Simulation summary

bare Mo(110), surface Mo atom (bonded to 10 Mo, and to Cl and Si of the adsorbate; 0.1 Å above the adsorbate-free surface's top heavy atom; one of 2 alike) beside intact adsorbed SiCl2, coverage 0.89 per nm²; PBEsol ΔSCF on r2SCAN+rVV10 geometries (remark: its lab check passed, but had no case like this; at best metastable, as a reacted form is lower); BE(Mo 3d5/2) relative to the Fermi edge with single-line experimental calibration: 227.73 eV; ΔE_B(Mo 3d5/2) relative to the substrate line: -0.16 eV